Calculated properties

chalcopyrite CuGaS2 by r2SCAN+D3 → highest Γ-point phonon frequency including LO-TO splitting 397 cm⁻¹
hexagonal YAlO3 by r²SCAN → lattice constant a 3.455 Å, unit cell dimension c 11.371 Å; vs observed: a = 3.68, c = 10.52 Å ((1,0)-type)
orthopyroxene-type MnGeO3 by vdW-DF-cx → site-resolved spin magnetic moment of Mn 4.03 μ_B; vs observed: ordered moment 4.27 μB (orthopyroxene (enstatite type), for Mn, 4.2 K, first Mn sublattice, neutron diffraction)
sylvanite AgAuTe4 by RPBE → polycrystalline shear modulus G 11.8 GPa, isotropic Young's modulus 28.6 GPa, orientation-averaged Poisson's ratio 0.217, c11 41.3 GPa, c12 10.3 GPa, c13 13.5 GPa